With DFT (LDA), we obtain for a CuCoFe2(110) slab in Pmmm (film 8.0 angstroms in thickness) a vacuum work function of 5.37 eV.
Experimentally, PtSi (Pnma) has a work function of 4.97 eV. Calculations on a MnP-type PtSi(001) slab (film 9.0 angstroms in thickness) with DFT-PBEsol yield a vacuum work function of 4.75 eV.
Calculations on a (001)-oriented surface of cuprostibite (Cu2Sb) (film 6.2 angstroms in thickness) with DFT (LDA) yield a vacuum work function of 5.07 eV.
With DFT-PBE, we obtain for a (001) film of In (about 14 Å thick, with Al for the outermost In) a vacuum work function of 4.27 eV.
Calculations on a sheet of TiS2 in P-3m1 (3 layers) with DFT (LDA) yield a vacuum work function of 5.97 eV.
With DFT-r2SCAN, we obtain for an ordered Sc0.5In0.5N(11-20) slab in R-3m (film 4.9 angstroms in thickness) a vacuum work function of 4.24 eV.
Calculations on a MnSb(10-10) slab in P63/mmc (film 13.8 angstroms in thickness) with DFT-r2SCAN yield a vacuum work function of 4.70 eV.
With DFT-PBE, we obtain for a Hg2Mg(001) slab in C2/m (film 20.3 angstroms in thickness) (remark: doubtful: the cells may differ in a second way, such as a distortion that only some of them made, so their differences needn't come from the stated change) a vacuum work function of 2.72 eV.
Calculations on a hexagonal Laves phase Cr2Hf(10-10) slab (film 13.0 angstroms in thickness) with DFT-PBEsol yield a vacuum work function of 3.76 eV.
With DFT-PBEsol, we obtain for a CsCl-type PbLi(110) slab (film 9.9 angstroms in thickness) a vacuum work function of 3.61 eV.
Calculations on a TaZr(010) slab in Cmmm (film 7.2 angstroms in thickness) with DFT-PBEsol yield a vacuum work function of 4.35 eV.
Calculations on an ordered TaAs0.5P0.5(100) slab in Imm2 (film 10.1 angstroms in thickness) with DFT-r2SCAN yield a vacuum work function of 4.79 eV.
Calculations on a (100) film of Al2Cu (about 9 Å thick, with In for the outermost Al) with DFT-r2SCAN (remark: doubtful) yield a vacuum work function of 4.18 eV.
Calculations on a ZrHf3CN3(11-20) slab in R3m (film 8.1 angstroms in thickness) with DFT-r2SCAN yield a vacuum work function of 3.14 eV.
With PBE+D4, we obtain for an ordered Ga0.8Al0.2As(100) slab in I-4 (film 4.5 angstroms in thickness) a vacuum work function of 4.62 eV.
Calculations on the (100) surface of W2Mo3 in C2/m (19.4 Å film) with DFT-PBE yield a vacuum work function of 4.10 eV.
Calculations on a thin film exposing the (101) face of Sn2Co (~8 Å thick) with DFT-r2SCAN yield a vacuum work function of 4.37 eV.
Experimentally, NiSi2 (Fm-3m) has a work function of 5.03 eV. Calculations on the (111) surface of NiSi2 in Fm-3m (6.3 Å film) with DFT-PBE yield a vacuum work function of 4.55 eV.
Calculations on a FeNi(11-20) slab in P-6m2 (film 6.2 angstroms in thickness) with DFT-PBEsol yield a vacuum work function of 4.35 eV.
Calculations on the (110) surface of ZrTiSi4 in F222 (8.5 Å film) with DFT-PBEsol yield a vacuum work function of 4.04 eV.
With DFT-r2SCAN, we obtain for a ZnNiSe2(11-20) slab in R-3m (film 5.4 angstroms in thickness) a vacuum work function of 4.77 eV.
With DFT-PBE, we obtain for a CaGeSi(11-20) slab in R3m (film 7.8 angstroms in thickness) a vacuum work function of 3.20 eV.
Calculations on the (100) surface of FeNiB2 in Pmn21 (6.1 Å film) with DFT-PBE (remark: doubtful) yield a vacuum work function of 5.19 eV.
Calculations on the (110) surface of Hf2Ni3Si4 in Cmce (7.2 Å film) with DFT-PBEsol yield a vacuum work function of 4.48 eV.